Calculated properties

Crystal & System & Method & Remark & Site-averaged magnitude of the ⁷¹Ga NMR quadrupolar coupling C_Q (50 such Ga sites) [MHz] & Minimum absolute ⁷¹Ga quadrupolar coupling constant C_Q among 50 sites where that atom is Ga [MHz] & Maximum magnitude of C_Q(⁷¹Ga) over 50 such Ga sites [MHz] & Site-to-site variation (1σ) in the magnitude of the ⁷¹Ga nuclear quadrupole coupling constant C_Q among 50 gallium sites [MHz] & Mean ⁷¹Ga NQCC magnitude C_Q, averaged over the 40 sites bonded to 3 O [MHz] & Mean ⁷¹Ga NQCC magnitude C_Q, averaged over the 10 sites bonded to 4 O [MHz] \\
\hline
a-InGaO (In:Ga = 1:5) & metal with a share of the trapped electrons at an O vacancy (charge 0) & HSE06 on r²SCAN geometries & such values missed their lab check; a learned potential made the glass; some sites include a lasting rearrangement of the glass & 22.9 & 9.7 & 37.0 & 6.2 & 23.4 & 21.1 \\